With mBEEF, we obtain for Co2Pt (Cmcm, No. 63) (parallel spins) a magnetic moment of 1.38 μB/atom.